First-principles data

* (2×1) Si(100) with Cl on every dimer atom, one each, etch step (*Si)2(*SiCl)SiCl → the surface without it + SiCl2(g) (SiCl2 leaving, with its neighbour's Cl), 1.18 nm² cell: HSE06-D3(BJ)//r2SCAN+rVV10 (remark: r2SCAN+rVV10 missed its lab check on desorption; for the first to leave a perfect terrace; other bonds change too) net reaction energy after product desorption 5.78 eV, ΔE_des of the gaseous product 0.80 eV